r2SCAN+rVV10 gives Ba3CN3 (P6_3/m, hexagonal) a crystal density of 5.21 g/cm3, an atomisation energy per atom of 4.81 eV/atom and an electronic density of states at the Fermi level N(E_F) of 0.13 per eV per atom.
PBEsol gives MgAl2B4 (Immm) a crystal density of 3.01 g/cm3 and an electronic density of states at the Fermi level N(E_F) of 0.12 per eV per atom.
r2SCAN gives RbBeSb (P6_3/mmc, hexagonal) a crystal density of 4.01 g/cm3, an energy above the convex hull of competing phases of 51 meV atom⁻¹ and an atomisation energy per atom of 2.70 eV/atom.
r2SCAN gives ZrNbAs (I4/mmm) a crystal density of 7.78 g/cm3, an energy above the convex hull of competing phases of 37 meV atom⁻¹, an atomisation energy per atom of 5.95 eV/atom and an electronic density of states at the Fermi level N(E_F) of 0.49 per eV per atom.
r2SCAN+rVV10 gives SnI2Cl6 (P-1, triclinic) a crystal density of 3.53 g/cm3, an energy above the convex hull of competing phases of 43 meV atom⁻¹ and an atomisation energy per atom of 2.28 eV/atom.
r2SCAN+rVV10 gives alpha-mercury sulfide a crystal density of 8.11 g/cm3, an energy above the convex hull of competing phases of -158 meV atom⁻¹ and an atomisation energy per atom of 2.15 eV/atom. In the lab, it shows a density of 8 g/cm³ (cinnabar, mineral, rounded specific gravity). In the lab, HgS (phase not stated) shows a cohesive energy of 398.3 kJ/mol (298 K).
r2SCAN predicts that B2 TiRu (Pm-3m) has a crystal density of 8.58 g/cm3, an atomisation energy per atom of 6.33 eV/atom and an electronic density of states at the Fermi level N(E_F) of 0.23 per eV per atom.
PBEsol predicts that Na5Ir2(HF2)F10 (C2, monoclinic) has a crystal density of 4.52 g/cm3.